Calculated properties

| Formula | Symmetry | System | Theory | Remark | γ$_{surf}$ [J/m²] |
|---|---|---|---|---|---|
| (010)-oriented CuHg$_2$InSe$_4$ surface | Cm, #8 | 6.3 Å film | PBEsol+D3 | doubtful: it includes the strain energy of another functional's geometry | 0.5 |
| Sc6PAs5 | C2/m | (010) surface, 11.4 Å film | r2SCAN | - | 1.4 |